Simulation summary

| Compound | Symmetry | Method | Bulk modulus K [GPa] |
|---|---|---|---|
| tetragonal NbRuMo₂ | P4/mmm | PET-OMAD-S (machine-learned potential) | 246 |